Computed values

formula, symmetry, case, functional, remark, result
HfSiO₄ (amorphous), -, "reaction Si-O + CH3OH → Si-OCH3 + H-O of one molecule with one Si-O bond, product structure from scission of a representative 1.62 Å bond in a 133° Si–O–Si bridge, target Si originally bound to 4 O, departing O to 2 Si", r2SCAN+rVV10, a learned potential made the glass; other bonds change too, internuclear distance r between the attacked silicon and the leaving oxygen 3.13 Å; distance between the attacked Si and the O of the molecule 1.64 Å; d(O_molecule–H_transferred) 1.84 Å; O(leaving)–H(transferred) distance 0.97 Å
"TiSi₂(001) (Strukturbericht C54, clean surface)", -, "C atom (in CF; bonded to F, and to 2 Si and 2 Ti of the surface) of reacted CF2 (split into CF (on Si and Ti) and F (on Ti)), 0.64 nm⁻² coverage", r2SCAN+rVV10, "the thin slab distorts; the surface is metastable, as it has a lower form; other products may be lower", bond length d(C-F) 1.40 Å; C–Si bond length to the surface 1.86 Å; shortest adsorbate–surface C–Ti distance 2.44 Å; d_max(C–Ti) to the surface 2.45 Å; height relative to the topmost heavy atom of the surface before adsorption 0.9 Å
4-atom Bi nucleus on a Pt(111) substrate, -, "most stable structure located, not reacted with the substrate", PBEsol, "the same calculation in r2SCAN+rVV10 missed its lab check; a larger cell may hold a lower, longer shape", "adatom detachment energy (one atom, final state an isolated adatom) -0.38 eV"
θ-Al₂O₃, "C2/m, No. 12", "H-Si pair (Hᵢ–Si_Al), charge 0, C1 symmetry, local vibrational mode: the highest of 3, mainly a stretch of Si-H", PBEsol at r2SCAN's lattice, -, harmonic frequency ω 2138 cm⁻¹
w-AlN, -, "Zn-Ca pair (Zn_Al–Ca_Al), charge +1, spin 3/2, about Cs symmetry, nucleus: Al with 4 N at 1.86 to 1.90 Å, 1.9 Å from the atom with the most spin, mean of 2 alike, the higher in isotropic coupling's size of 2 such", PBEsol on HSE06 geometries, a state with opposed spins is lower; the ground state is unsure, quadrupole coupling constant C_Q(²⁷Al) 4.53 MHz; spin density integrated over the atom's Voronoi cell -0.001 electrons
SiO₂/Al₀.₂₅Ga₀.₇₅N (polar faces), -, Al atom (bonded to 1 F at 1.67 Å and 3 N at 1.86 to 1.89 Å; bonded to the added F; 0.9 Å into the Al0.25Ga0.75N from the interface at the metal face (0001) of Al0.25Ga0.75N) at a Ga dangling bond (backed by three N) with added F (charge 0; at the interface at the metal face (0001) of Al0.25Ga0.75N) in a stack, PBEsol ΔSCF on HSE06 geometries, atoms' shifts narrowly missed their lab check; one small model of the interface; the passivant doesn't stay bonded at the defect; the defect has rebonded away from its first site; the frozen core made Al's shifts 12% off in test molecules, Al 2p core-level shift relative to the same atom in the defect-free structure -1.00 eV; Al 2p initial-state shift referenced to the same atom without the defect -1.25 eV; contribution of final-state screening to the aluminum 2p XPS shift compared with the same atom without the defect 0.25 eV
NH₃* → NH₂* + H* step on an Ir(111) slab with 2.5 Me-amd per nm² already adsorbed, -, "1.61 nm² cell, Me-amd: N,N'-dimethylacetamidinate", RPBE//rev-vdW-DF2, any barrier to entering the layer is left out, transition-state energy referenced to the vapor-phase reactant 0.91 eV
"dissociation of adsorbed CH₃CH(CH₃)OH into CH₃CH(CH₃)O* and H* on Ru(0001) bearing 1.3 2,4-dimethylpentadienyl per nm²", -, "1.59 nm² cell, dmpd: 2,4-dimethylpentadienyl", harmonic transition-state theory on RPBE//rev-vdW-DF2, "any barrier to entering the layer is left out; may be too fast, as any rise to the separated fragments isn't counted", decadic logarithm of the reactive sticking coefficient at 300 °C in the absence of blocking by the layer -10.1
amorphous indium gallium zinc oxide (In:Ga:Zn = 2:3:1 in atomic ratio) with interstitial hydrogen, -, "structure 1, 174 atoms per cell", HSE06 (relaxed in HSE06) + transition-state theory with r2SCAN prefactors, "a learned potential made the glass; the activation energy is too high, to judge by measurements", "lg(D_0 / cm² s⁻¹), charge state +1, Arrhenius fit over 100–400 °C -0.8"
"Si(100)-(2×1), with one NH2 and one H on each dimer, and every NH2 on the same side of the row", -, "Ru atom (in O2Ru; bonded to 2 O, and to 3 Si of the surface) of reacted RuO4 (split into ORu (on Si) and 3 × O (on Si)), coverage 0.85 per nm²", HSE06 ΔSCF on r2SCAN+rVV10 geometries, "its lab check passed, but had no case like this; its calibration, in a metal, may not carry over; other products may be lower; less sure, as electrons probably drifted into a level that the hole pulls down; less sure for a transition metal in a compound", "Ru 3d5/2 core-level binding energy (CLBE, from the surface's pre-adsorption vacuum level, aligned to one measured peak) 283.70 eV"
amorphous In-Zn oxide (In:Zn = 1:3), -, "Zn atom (bonded to 4 O at 1.90 to 2.03 Å) (the 2nd highest in coupling of 4 such), defect-free, quenched sample 5", r2SCAN, such values missed their lab check; a learned potential made the glass, zinc-67 quadrupolar coupling C_Q -18.8 MHz; electric-field-gradient (EFG) asymmetry η 0.54
interstitial H near the interface of Hf0.5Zr0.5O2/SiO2 on Si(001), -, "0.6 Å into the amorphous SiO2 from interface 2, the first interface of SiO2 with Hf0.5Zr0.5O2, bonded to 1 O at charge +1, bonded to 1 Hf at charge -1, Fermi level at the VBM of Si, against H2 molecules", HISS, one site in one model; not checked against measurements, defect formation energy in charge state +1 -0.46 eV
CH₃CH(CH₃)OH adsorbate on the Rh(111) slab with a pre-existing adlayer of 1.9 Cp rings/nm², -, cell cross-section 1.57 nm^2, rev-vdW-DF2, -, shortest O–Rh bond length between adsorbate and surface 2.38 Å; maximum C–C bond distance in the adsorbate 1.52 Å; d(C–O) in the adsorbate 1.46 Å
near-interface oxygen vacancy in a-Al₂O₃/a-SiO₂, -, "d = 3.2 Å from interface 2 into a-Al₂O₃, local coordination 3 × Al", HISS, one site in one model; not converged with the cell's size; the same calculation in HSE06 missed its lab check, "effective correlation energy U (negative for negative-U behavior), charge state 0 2.78 eV"
oxygen vacancy in amorphous In–Ga–Zn–O (In:Ga:Zn = 1:1:4), -, "structure 2, 156 atoms per cell", r2SCAN + transition-state theory, a learned potential made the glass; not checked against measurements; corrected for the glass's own relaxation, "lg(D_0 / cm² s⁻¹), charge state +2, Arrhenius fit over 100–400 °C 0.6"
gas-phase dissociation SiF3(hmds)⁻ → SiF3 + hmds⁻, -, hmds: bis(trimethylsilyl)amido, ωB97M-V//ωB97X-D3(BJ), not checked against measurements; the ion is at best metastable; a dipole-bound anion wouldn't show in this basis, reaction energy for dissociation at 0 K 2.04 eV
tetragonal P42/nmc ZrO₂ (100) film sandwiched between Pt(110) electrodes under short-circuit conditions, -, "8 cation planes thick, clamped to the polar phase's lattice, pseudocubic indices, fourfold axis in the plane along the polar phase's long axis, fcc Pt strained to fit the film, abrupt single-domain model, planes counted from an interface, mean of both sides", r2SCAN+rVV10, not checked against measurements; the electrode is strained by up to 5.3%; an electrode reconstructed, layer-resolved density of states at E_F for cation layer 1 0.0355 per eV per cation; layer-resolved density of states at E_F for cation layer 2 0.0022 per eV per cation; layer-resolved density of states at E_F for cation layer 3 0.00019 per eV per cation; layer-resolved density of states at E_F for cation layer 4 1.95e-05 per eV per cation
ordinary bond between two Si atoms near the boundary between SiO₂ and Si₀.₇₅Ge₀.₂₅(001) epitaxially strained to Si, -, "1.5 Å from interface 1 on the Si₀.₇₅Ge₀.₂₅ side, at a site with 1 O and 3 Si nearest neighbours", HSE06, one site in one model, "spin-only total magnetic moment of the supercell, charge state +2 0.00 μB; shortest distance across the site, Si-Si (charge state +2) 3.06 Å"
β-Si3N4, P63/m, "Hf on Si's site next to Hf on Si's site, in its lowest form at each charge", HSE06, the supercell may bias an open shell's anisotropy; it may have changed its form; not checked against measurements, "defect level E(-1/-2) − E_v, hydrostatic strain with ΔV/V₀ = +1.5% 4.812 eV; CTL (-1/-2) referenced to the valence band edge, +2% in-plane biaxial strain on (001) 4.715 eV"
reaction Co(iPr-amd)2(g) + 2/3 Si3H8(g) → CoSi2(s) + 2 CH3CH(CH3)NCCH2(g) + 2 CH3CN(g) + C2H4(g) + 17/3 H2(g), -, "iPr-amd: N,N'-diisopropylacetamidinate", ωB97M-V with measured sublimation enthalpies and rev-vdW-DF2's formation energy of the solid, this method missed its lab check, reaction enthalpy ΔH at T = 298 K 4.05 eV
bilayer of BiTeCl (Te-Bi-Cl from the bottom) in AbC BaC stacking, -, "sites labeled bottom to top, uppercase for anions and lowercase for cations", optB86b-vdW, not checked against measurements; sensitive to the choice of valence shells, E_tot − E_tot(AbC AcB stacking) -5.87 meV per unit cell; interlayer separation measured between the facing planes of atoms 2.966 Å
amorphous Ga-Zn oxide (Ga:Zn = 1:5), -, "Zn atom (bonded to 4 O; 2.95 Å from the defect) at an O vacancy holding one H (charge -1; as H on metal; the missing O was bonded to 1 Ga and 2 Zn; nearest metals Ga at 1.5 Å, Zn at 1.5 Å, Zn at 1.9 Å, Zn at 3.1 Å and Zn at 3.2 Å)", r2SCAN, "such values missed their lab check; a learned potential made the glass; it may ionize in a larger cell; metals trap two of the electrons, and in HSE06 such forms are almost never as stable as charge +1", zinc-67 quadrupolar coupling C_Q -31.1 MHz; electric-field-gradient (EFG) asymmetry η 0.36
monoclinic HfO₂, "P2₁/c, No. 14", "H-Ta pair (Hᵢ–Ta_Hf), total magnetic moment 1 μB for q = +1 and 0 μB for q = 0, metastable configuration at q = +1", DD-r2SCAN, one charge is never the lowest (negative U); a lower electronic state was found; one vibration describes it poorly; the host also self-traps holes; such values missed their lab check, emission FWHM at 0 K for hole capture in charge state 0 0.54 eV
Cl-terminated Si₀.₅Ge₀.₅(100)-(2×1) surface with one Cl per dimer atom, -, "etch step Cl(g) → Cl (on its neighbour Si), with none of the surface's bonds parted (the first reaction of Cl• near the Ge-Si back bond of (*Si)2(*SiCl)GeCl), near the site: one Si atom starts bonded to Si at 2.35, Ge at 2.38, Ge at 2.40, Ge at 2.40 Å, 1.22 nm² cell", r2SCAN+rVV10, its electronic state is in doubt; one random arrangement of the alloy; the etchant has already bound at the start; the saddle may be that of another motion; without the halogen atom's spin-orbit coupling, "zero-point correction to the apparent activation barrier, measured from the separated reactants 0.01 eV"